First-principles data

Within r2SCAN, V6AlGe (#200) is found to have a real permittivity ε′ at 633 nm of -1.4 and an ε″(633 nm) of 32.